Computed values

| Compound | System | Theory | Remark | ETS relative to the gas-phase reactant [eV] |
|---|---|---|---|---|
| the reaction N2H4* → 2 NH2* on Mo(110) precovered with 1.7 PhEt per nm² | 1.75 nm² cell, PhEt: ethylbenzene | RPBE//rev-vdW-DF2 | the search may have missed a lower arrangement of the layer; any barrier to entering the layer is left out | -0.02 |